First-principles data

Task: estimate the HSEsol result for rhombohedral InLu$_3$Ga$_4$O$_{12}$ [R3] (remark: doubtful: it includes the strain energy of another functional's geometry).
Answer: excess enthalpy over a mechanical mixture of R3 GaLuO$_3$ and R3 GaInO$_3$ 2.194 meV per atom